VPdPtAu (space group P4mm) was studied in r2SCAN, where its electronic DOS at the Fermi energy equals 0.80 per eV per atom.

Within r2SCAN+U, Ba$_2$Co$_2$O$_6$Sr (space group R-3m) is found to have an average partial charge on barium by Bader partitioning of 1.60 e, an average partial charge on strontium by Bader partitioning of 1.62 e, an average partial charge on cobalt by Bader partitioning of 1.39 e and an average partial charge on oxygen by Bader partitioning of -1.27 e.

Within r2SCAN shifted to the HSE06 gap, O$_{12}$Ra$_4$ReScW (space group R3m) is found to have a refractive index extrapolated to infinite wavelength of 2.19, a high-frequency relative permittivity of 4.81, a refractive index n (λ = 589 nm) of 2.28, a static electronic birefringence of 0.055, an optical birefringence at 589 nm of 0.056 and a constringence of 18.

Within r2SCAN+rVV10 shifted to the HSE06 gap, CdCl$_2$IK (space group Cmcm) is found to have a lowest photon energy with direct absorption coefficient α$_{dir}$ ≥ 1 μm⁻¹ of 3.95 eV, a calculated absorption threshold measured from the band-gap energy of 0.30 eV, a lowest photon energy with direct absorption coefficient α$_{dir}$ ≥ 10 μm⁻¹ of 4.32 eV, a direct-transition absorption coefficient α(589 nm) of 0.00 per μm and a maximum theoretical PV efficiency for a 0.5-micrometer-thick absorber (direct absorption only) of 0.1 %.

Within r2SCAN, P$_2$Pt$_3$ (space group C2/c) is found to have a Pt 5d projected DOS at the Fermi level (states/eV per Pt atom) of 0.20 and a P 3p projected DOS at the Fermi level (states/eV per P atom) of 0.21.

AgIn$_3$Sn$_2$ (space group Cmmm) was studied in r2SCAN, where its cell volume per atom equals 25.3 Å³ per atom.

Within r2SCAN, Nb3V3Sb2 (space group Pmm2) is found to have a plasma frequency of 2.08 eV, an rms electron group velocity at E$_F$ of 2.77 ×10⁵ m/s, an electrical resistivity times electron MFP of 33.9 ×10⁻¹⁶ Ω m², a lowest plasma frequency ω$_p$ of 2.01 eV, a largest principal plasma frequency of 2.21 eV and a ρ × λ (best axis) of 32.1 ×10⁻¹⁶ Ω m².

Within r2SCAN, Ca$_4$Ge$_3$Pt$_4$ (space group C2/c) is found to have an electronic DOS at the Fermi energy of 0.28 per eV per atom.

Within r2SCAN, BaCr$_2$O$_8$Rb$_2$ (space group R-3m) is found to have a bulk elastic modulus of 40 GPa.

Mg3ZrAu4 (space group P4/mmm) was studied in r2SCAN, where its bulk elastic modulus equals 101 GPa.

C$_{13}$H$_{11}$IN$_2$O$_4$S (space group P-1) was studied in r2SCAN+rVV10, where its electric field gradient V$_{zz}$ at S equals 5.70 ×10²¹ V/m², its S quadrupolar asymmetry parameter η$_Q$ equals 0.09, its S quadrupolar coupling constant C$_Q$ (absolute value) equals 9.56 MHz, its highest-frequency S NQR line equals 4.79 MHz, its electric field gradient V$_{zz}$ at I equals 107 ×10²¹ V/m² and its I quadrupolar asymmetry parameter η$_Q$ equals 0.09.

Cl$_5$K$_2$RbTl$_2$ (space group Immm) was studied in HSE06, where its calculated band gap equals 4.30 eV.